Calculated properties

formula; symmetry; system; expt.; functional; result
Heusler Co2MnSi; -; under +4.5% shear between [110] and [001]; unstrained Co2MnSi (Heusler, Fm-3m): ordered moment = 3.57 μB (for Mn); WC; "DOS within ~0.2 eV of EF 0.303 states/eV per atom; average vF 5.137 10⁵ m/s; spin polarization ratio near the Fermi energy 98.05 %; maximum spin magnetic moment on a single atom 2.842 μ_B"
NiPdSi2; #4; -0.75% strain applied along the [001] axis; -; optB88-vdW; DOS within ~0.2 eV of EF 0.310 states/eV per atom
MoNbS3Se; #156; -; -; DFT (LDA); DOS within ~0.2 eV of EF 0.467 states/eV per atom
C3GeSi4; #8; -; -; DFT-r2SCAN; DOS within ~0.2 eV of EF 0.200 states/eV per atom